PBE+U gives GdAgAl in P2_1/m, no. 11 a formation energy of -0.39 eV/atom.